## glassy InGaZnO<sub>4</sub>, O atom (bonded to 3 In and 1 Zn; 2.76 Å from the defect) at an O vacancy (charge +2; the missing O was bonded to 1 In and 2 Zn; nearest metals In at 2.2 Å, Zn at 2.4 Å, Zn at 2.5 Å, Ga at 2.7 Å and Ga at 2.8 Å)
r2SCAN results
remark: such values missed their lab check; a learned potential made the glass
¹⁷O quadrupole coupling constant (C_Q): 3.25 MHz
quadrupolar asymmetry parameter η<sub>Q</sub>: 0.61

## Hf(NEtMe)4 adsorbed on Si(111), with one CH3 on each top Si atom, coverage 0.65 per nm², intact
r2SCAN+rVV10 results
minimum nonbonded H(ads)···H(surf) distance: 2.25 Å
largest-magnitude change in Hf-N bond length on adsorption (signed): -0.011 Å
largest-magnitude change in C-H bond length on adsorption (signed): 0.010 Å

## CdLi<sub>2</sub>Ge [No. 225], relaxed using the r2SCAN functional
r2SCAN results
remark: the lattice has imaginary phonons at 295 K in one or more functionals
G/A (ballistic) across (001): 0.584 ×10¹⁵ S/m²
G/A (ballistic) across (110): 0.642 ×10¹⁵ S/m²
G/A (ballistic) across (111): 0.647 ×10¹⁵ S/m²

## NH adsorbed on the Rh(211) surface
RPBE//rev-vdW-DF2 results
remark: the same calculation in rev-vdW-DF2 missed its lab check
formation energy w.r.t. NH<sub>3</sub>(g) + H<sub>2</sub>(g): 0.25 eV

## a-HfO<sub>2</sub>/a-SiO<sub>2</sub> stack, Hf atom (bonded to 5 O at 1.96 to 2.31 Å and 1 Hf at 3.63 Å; 2.1 Å from the defect's centre; 0.9 Å into the amorphous HfO2 from the interface) at an O vacancy (charge 0; 2.7 Å into the amorphous HfO2 from the interface) in a stack
PBEsol ΔSCF on HSE06 geometries results
remark: atoms' shifts narrowly missed their lab check; one small model of the interface; the frozen core made Hf's shifts 21% too large in test molecules
E<sub>B</sub> − ⟨E<sub>B</sub>⟩ for Hf 4f (average taken inside the amorphous HfO<sub>2</sub> without the defect): -0.64 eV
initial-state term of the Hf 4f XPS chemical shift, measured from the mean peak position within the amorphous HfO<sub>2</sub> layer of the model without the defect: -0.35 eV
final-state relaxation component of the hafnium 4f photoemission shift from the average line inside the amorphous HfO<sub>2</sub> before the defect is introduced: -0.29 eV

## amorphous SiO2 with 4.1 OH per nm², reaction O-H* + Hf(NEtMe)4 → O-Hf(NEtMe)3* + HNEtMe (Hf(NEtMe)4 = tetrakis(ethylmethylamido)hafnium) at a full inhibitor layer of acetic acid (bound by AcOH + OH* → C2H3O2* + H2O; 3.4 per nm²), less one molecule per cell,, 1.45 nm² cell
rev-vdW-DF2//r2SCAN+rVV10 results
remark: not checked against measurements; from a constrained structure, not a true saddle; one patch of a glass that a learned potential made; the slab has a lower form
apparent activation energy relative to the separated reactants: -0.69 eV
E<sub>a</sub> from the adsorbed state: 0.11 eV

## an isolated pair of neutral Li and Sr atoms, lowest electronic state found, head-on collision, by centre-of-mass energy
scalar-relativistic MP2 results
remark: not checked against measurements
r<sub>min</sub>(E = 1 eV): 2.540 Å
r<sub>min</sub>(E = 3 eV): 1.966 Å
r<sub>min</sub>(E = 30 eV): 1.060 Å
r<sub>min</sub>(E = 100 eV): 0.731 Å
r<sub>min</sub>(E = 300 eV): 0.4995 Å
r<sub>min</sub>(E = 1000 eV): 0.3025 Å

## bare Pt(111), reaction Cl* + SiMe3* → SiMe3Cl (ligand's removal by a reducing agent's fragment; following SiMe3Cl → SiMe3* + Cl*; the grafted Si is bonded to one Pt of the surface), 1.07 nm² cell
rev-vdW-DF2//r2SCAN+rVV10 results
remark: not checked against measurements; its electronic state is in doubt
activation barrier: 1.26 eV
energy barrier of the reverse surface reaction, from adsorbed products: 0.81 eV

## β-ZrF<sub>4</sub> (100) surface, reaction Zr* + 4 F* + 2 HBr(g) → Zr vacancy + ZrF2Br2(g) + 2 HF(g) at a top Zr atom (originally bonded to 6 F), 1.54 nm² slab cell
RPBE//r2SCAN+rVV10 results
remark: r2SCAN+rVV10 missed its lab check on which materials etch
total reaction energy per atom removed: 1.12 eV

## amorphous In2O3, In atom (bonded to 6 O; 2.51 Å from the defect) at interstitial H (charge +1; as a hydroxyl; nearest metals In at 2.5 Å, In at 2.5 Å, In at 2.6 Å, In at 2.7 Å and In at 2.8 Å)
r2SCAN results
remark: such values missed their lab check, which had only other elements; a learned potential made the glass
indium-115 quadrupolar coupling C_Q: -230 MHz
quadrupolar asymmetry parameter η<sub>Q</sub>: 0.72

## amorphous Al<sub>2</sub>O<sub>3</sub> slab with an areal density of 7.2 OH per nm², etch step *Al + *OH + HCl(g) → *Al-Cl + H2O(g) (HCl turning OH into H2O), 1.11 nm² slab cell
r2SCAN+rVV10 results
remark: one patch of a glass that a learned potential made; the saddle covers only a later part of the step; the surface is metastable, as it has a lower form
Al-Cl separation at the saddle point (bond formed in the reaction): 2.80 Å
O-H separation at the saddle point (bond formed in the reaction): 1.04 Å
r(Cl-H) at the TS, bond broken: 1.87 Å
r(O-Al) at the TS, bond broken: 1.87 Å
lower bound on the barrier's imaginary frequency along the reaction coordinate at the transition state: 126 cm-1

## bare W(110), reaction [C2H6N]* + Hf(MeCp)2Me(OMe) → Me* + [C2H6N]Hf(MeCp)2(OMe) (Hf(MeCp)2Me(OMe) = methoxo(methyl)bis(methylcyclopentadienyl)hafnium) at a full inhibitor layer of bis(dimethylamino)dimethylsilane (bound by SiMe2(NMe2)2 → SiC4H12N* + C2H6N*; 1.3 per nm²), 1.48 nm² cell, gas at 10 Pa
transition-state theory on optB88-vdW//r2SCAN+rVV10 results
remark: not checked against measurements; from a constrained structure, not a true saddle; the final products' energy is unknown; with estimated vibrations
lg(r<sub>net</sub> / s⁻¹) per site, competing pathways excluded, T = 150 °C: -23.3
lg(r<sub>net</sub> / s⁻¹) per site, competing pathways excluded, T = 250 °C: -19.9
lg(r<sub>net</sub> / s⁻¹) per site, competing pathways excluded, T = 350 °C: -17.5

## Al/Ir-terminated IrAl(110) with one Ir atom 0.3 Å below the surface replaced by Hf
RPBE on rescaled rev-vdW-DF2 geometries results
remark: the same calculation in rev-vdW-DF2 missed its lab check on pure metals
formation energy of substitutional Hf on the Ir site (referenced to the elemental solids): 0.31 eV
impurity segregation energy, E(this site) − E(same site type 4.4 Å deep): -1.65 eV

## amorphous HfO2 with 6.7 OH per nm², reaction Hf(NMe2)4 → HfC8H24N4(H)* (in which the surface's O-H bond parts, with what it took from the surface in brackets; Hf(NMe2)4 = tetrakis(dimethylamido)hafnium) at a full inhibitor layer of benzenethiol (bound by PhSH + OH* → C6H5S* + H2O; 4.2 per nm²), less one molecule per cell,, 1.19 nm² cell, gas at 10 Pa
transition-state theory on ωB97M-V//r2SCAN+rVV10 results
remark: not checked against measurements; an unconfirmed saddle; one patch of a glass that a learned potential made; the product can fall back, so it assumes a further step that takes 1 s; with estimated vibrations
lg(r<sub>net</sub> / s⁻¹) per site, competing pathways excluded, T = 150 °C: 0.3
lg(r<sub>net</sub> / s⁻¹) per site, competing pathways excluded, T = 250 °C: -3.8
lg(r<sub>net</sub> / s⁻¹) per site, competing pathways excluded, T = 350 °C: -6.5

## free-standing SnO<sub>2</sub> in the rutile structure (P42/mnm, (100) slab, thickness = 6 cation layers), 2×1 cell, with 1 × (O replaced by 2 Cl) on each face per 30 Å² cell
r2SCAN+rVV10 results
remark: not checked against measurements
effective coordination number in cation layer 1 from the surface, averaged over both faces: 5.3
effective coordination number in cation layer 2 from the surface, averaged over both faces: 5.9
effective coordination number in cation layer 3 from the surface, averaged over both faces: 6.0

## pair of neutral Mn and Pd atoms in vacuum, most stable electronic state found, plus sign indicates excess positive charge on the Pd side
scalar-relativistic r2SCAN results
dipole moment at a separation of 0.6 Å: -1.79 D
dipole moment at a separation of 0.7 Å: -1.38 D
dipole moment at a separation of 0.8 Å: -1.41 D
dipole moment at a separation of 0.9 Å: -1.44 D
dipole moment at a separation of 1 Å: -1.44 D
dipole moment at a separation of 1.1 Å: 0.18 D

## amorphous oxide with a metal composition of In:Ga:Zn = 1:3:2, O atom (bonded to 1 In, 1 Ga and 1 Zn; 3.23 Å from the defect) at interstitial H (charge -1; as a hydroxyl; nearest metals Zn at 2.4 Å, In at 2.7 Å, Ga at 2.7 Å, Zn at 2.7 Å and In at 2.8 Å)
r2SCAN results
remark: not checked against measurements; a learned potential made the glass; metals trap two of the electrons, and in HSE06 such forms are almost never as stable as charge +1; includes a lasting rearrangement of the glass; without the cell's charged background, about 0.2 eV higher per unit of positive charge; with the core hole its sign may differ
O 1s binding energy shift in the initial-state approximation, relative to the O mean in the pristine film: -0.25 eV
initial-state chemical shift of the O 1s XPS binding energy from the same atom's defect-free value: -0.19 eV

## an extra Zn atom in hydrogenated amorphous silicon carbonitride (SiCN:H) with 21% H, charge 0, mean over cells' lowest sites
r2SCAN results
remark: not checked against measurements; the glass is a bond-switching model; the guest binds to a flaw of the glass in some cells
solution energy with respect to elemental bulk Zn: -0.21 eV
solution energy relative to a free zinc atom: -1.69 eV

## Ge-I, substitutional Pt impurity, overall spin moment 0 μB when the defect charge is 0, 1 μB when it is -1
DD-r2SCAN results
remark: the spin is unsure; the carrier changes its orbital on the way; from an extrapolated curve; such barriers missed their lab check, and real ones can be far lower
classical activation energy for electron capture at charge 0, from the CC diagram: 0.24 eV

## amorphous oxide with a metal composition of In:Ga:Zn = 1:2:1, Ga atom (neighbours O at 1.85, 1.88, 1.89 and 1.92 Å; nearest metal Zn at 2.77 Å; 2.91 Å from the defect) at an O vacancy (charge +2; the missing O was bonded to 1 In and 2 Ga; nearest metals In at 1.8 Å, Ga at 2.1 Å, Ga at 2.9 Å, Zn at 3.2 Å and Ga at 3.3 Å)
LAK ΔSCF on r2SCAN geometries results
remark: not checked against measurements; a learned potential made the glass; without the cell's charged background, about 0.2 eV higher per unit of positive charge
ΔE<sub>B</sub>(Ga 2p) with respect to the pristine-film Ga average: 0.17 eV

## gas-phase dissociation SiH3(SiMe3) → SiH3 + SiMe3
CCSD(T)//ωB97X-D3(BJ) results
remark: not checked against measurements
bond dissociation energy at 0 K: 3.35 eV

## SiH<sub>4</sub> on clean TaC(100), molecular adsorption, coverage 0.78 nm⁻²
rev-vdW-DF2 results
shortest H_ads–Ta_surf bond distance: 1.97 Å

## Hf<sub>0.5</sub>Zr<sub>0.5</sub>O<sub>2</sub>, tetragonal, S.G. P42/nmc, 9.38% of cation sites occupied by Ce, stress-free, Zr<sub>15</sub>Hf<sub>14</sub>Ce<sub>3</sub>O<sub>64</sub> SQS supercell, one configuration
r2SCAN results
remark: not checked against measurements
mean electronic dielectric constant: 5.13

## an O vacancy near the interface of GeO2 on Ge(001), 4.9 Å into the amorphous GeO2 from interface 2, at a site bonded to 2 Ge
HSE06 results
remark: one site in one model
net spin magnetic moment in charge state +1: 1 μB
shortest Ge-Ge distance across the vacancy in charge state +1: 4.93 Å
highest Hirshfeld atomic spin density, on Ge, q = +1: 0.60 μB

## an O vacancy near the interface of amorphous SiO2 on amorphous InGaZnO4, 5.9 Å into the amorphous SiO2 from interface 2, total charge 0, reaction: Si-Si + H2 → Si-H + H-Si
HSE06 results
remark: one path at one site in one model; may include a change elsewhere in the stack; not checked against measurements
E<sub>a</sub> (forward): 2.55 eV
reverse activation energy: 2.05 eV
total-energy change from initial to final state: 0.50 eV

## O vacancy near the (0001)-oriented 4H-SiC/Al<sub>2</sub>O<sub>3</sub> interface, a-Al<sub>2</sub>O<sub>3</sub>/4H-SiC(0001) Si-face, interface 1, 5.9 Å into the a-Al<sub>2</sub>O<sub>3</sub>, site bonded to 3 Al
HSE06 results
remark: one site in one model; shallow levels aren't counted; includes a wider rearrangement of the stack; a lower structure may be missing
stable charge state at the VBM of 4H-SiC: 2 e
stable charge state for E<sub>F</sub> at the 4H-SiC conduction band minimum: 0.00 e

## the gas-phase dissociative ionization e⁻ + Ta(NtBu)H2 → TaH2 + NtBu⁺ (rearranged) + 2 e⁻
B2GP-PLYP-D3(BJ)//ωB97X-D3(BJ) results
remark: not checked against measurements; a ground state's spin is unsure
E<sub>th</sub> (thermochemical, 0 K): 12.77 eV

## amorphous In-Ga-Zn oxide (In:Ga:Zn = 5:1:3), O atom (bonded to 2 In and 1 Zn; 3.91 Å from the defect) at interstitial H (charge -1; as H on metal; nearest metals In at 1.8 Å, Ga at 2.0 Å, Ga at 2.6 Å, Zn at 2.8 Å and In at 3.4 Å)
r2SCAN results
remark: not checked against measurements; a learned potential made the glass; usually not the lowest form at this charge; without the cell's charged background, about 0.2 eV higher per unit of positive charge; with the core hole its sign may differ
O 1s binding energy shift in the initial-state approximation, relative to the O mean in the pristine film: -0.13 eV
initial-state chemical shift of the O 1s XPS binding energy from the same atom's defect-free value: -0.07 eV

## the gas-phase dissociative ionization e⁻ + 4-MeOC6H4NH2 → C7H8NO (SMILES COc1ccc([NH])cc1) + H⁺ + 2 e⁻, parent molecule: 4-methoxyaniline
r2SCAN-D4//ωB97X-D3(BJ) results
E<sub>th</sub> (thermochemical, 0 K): 17.14 eV

## gas-phase reaction SiMe3(NC4H8) + HF → SiMe3F + pyrrolidine, NC4H8: pyrrolidino
PBE0-D3(BJ) results
imaginary frequency of the transition state (absolute value): 236 cm-1
F-H distance of the breaking bond at the TS: 1.403 Å
Si-N distance of the breaking bond at the TS: 1.880 Å
length of the incipient N-H bond at the first-order saddle point: 1.086 Å
length of the incipient Si-F bond at the first-order saddle point: 2.244 Å

## wurtzite-type AlN doped with zinc on 2.08% of the cation sites and oxygen on 2.08% of the anion sites, stress-free, Al<sub>47</sub>ZnN<sub>47</sub>O SQS supercell, one configuration, monodomain
HSE06 results
remark: not checked against measurements
e<sub>33</sub>: 1.52 C m⁻²
e<sub>31</sub>: -0.59 C m⁻²
e<sub>15</sub>: -0.32 C m⁻²
thin-film piezoelectric stress constant e31,f (clamped): -1.03 C m⁻²

## reaction N2H4* → 2 NH2* on Ru(0001) precovered with 1.3 PhEt per nm², 1.59 nm² cell, PhEt: ethylbenzene
r2SCAN+rVV10//rev-vdW-DF2 results
remark: the same calculation in rev-vdW-DF2 missed its lab check on clean surfaces' barriers
E<sub>TS</sub> − E<sub>IS</sub>, with the adsorbed reactant as initial state: 0.39 eV
reverse E<sub>a</sub> relative to isolated adsorbed products: 2.19 eV